DFT results

optB88-vdW//rev-vdW-DF2 predicts that the reaction Mo(N(CH3)2)4* → Mo(CH3NCH2)(N(CH3)2)3* + H* on Mo/N-terminated β-Mo2N(001) (remark: this method puts whole depositions too far uphill) has a surface reaction energy ΔE, each adsorbate in its own cell of -0.44 eV.
CCSD(T)//ωB97X-D3(BJ) gives the gas-phase electron–HfH₂F collision process yielding the HfH₂⁺ fragment ion, a neutral F atom and 2 free electrons (remark: not checked against measurements; a structure keeps a stray imaginary mode) a thermochemical reaction threshold ΔE(0 K) of 14.13 eV.
r²SCAN (VASP) predicts that Sb_Si at a single Shockley stacking fault (1SSF) of type (3,1) on (0001) in SiC (space group P6₃mc, #186) (4H polytype, Zhdanov stacking sequence running towards the silicon face, in the +1 charge state) (remark: not checked against measurements; uncertain by about 0.005 eV from the potential step across the fault) has a segregation energy (on the site nearest the fault plane, negative if bound, from the bulk's hexagonal site, from the side of the polar fault on which the guest's energy is lower) of 0.059 eV and a segregation energy (on the lowest site near the fault, negative if bound, from the bulk's hexagonal site, from the side of the polar fault on which the guest's energy is lower) of 0.024 eV.
CCSD(T)//PBE0-D3(BJ) predicts that the gas-phase reaction InH2(nPr) → InH + C3H8 (remark: not checked against measurements) has a reaction enthalpy ΔHr at T = 298 K of -34.9 kJ/mol.
ωB97M-V//ωB97X-D3(BJ) predicts that the gas-phase dissociation SH(OiPr) → SH + OiPr (remark: not checked against measurements) has an energy required to break the bond at T = 0 K of 2.62 eV.
r²SCAN molecular dynamics gives one impact of a neutral 25 eV Ar atom on free sheet of graphene (normally incident, aimed 1.10 Å from one top-layer C atom and 1.11 Å from another, substrate temperature 0 K, depths relative to the highest substrate atom, negative above it) (remark: one trajectory, not a mean) a depth of the impinging particle after 1.2 fs of simulation time of -3.22 Å, a depth of the impinging particle after 7.1 fs of simulation time of -2.57 Å, a depth of the impinging particle after 13.2 fs of simulation time of -1.92 Å, a depth of the impinging particle after 20.2 fs of simulation time of -1.29 Å, a depth of the impinging particle after 22 fs of simulation time of -1.17 Å and a depth of the impinging particle after 48.9 fs of simulation time of -1.09 Å.
r²SCAN predicts that an O atom (bonded to 2 In and 2 Zn; 3.37 Å from the defect) at interstitial H (charge +1; as a hydroxyl; nearest metals In at 2.4 Å, In at 2.8 Å, Zn at 2.8 Å, In at 2.8 Å and In at 2.9 Å) in amorphous In-Ga-Zn-O (In:Ga:Zn = 3:1:1) (remark: not checked against measurements; a learned potential made the glass; without the cell's charged background, about 0.2 eV higher per unit of positive charge; with the core hole its sign may differ) has an O 1s XPS binding energy shift (initial-state approximation) referenced to the mean of all O sites in the defect-free film of -0.05 eV and an initial-state O 1s core-level binding energy shift relative to the same atom in the defect-free structure of 0.10 eV.
a collision-limit estimate on ωB97M-V//PBE0-D3(BJ) with Lindemann falloff gives the gas-phase reaction Ni(acac)2 → Ni(acac) + acac (acac: acetylacetonate) (remark: not checked against measurements; spin-contaminated; a ground state's spin is unsure) a log₁₀ kub (s⁻¹), upper bound at T = 300 °C and p(N₂) = 100 Pa of -11.2.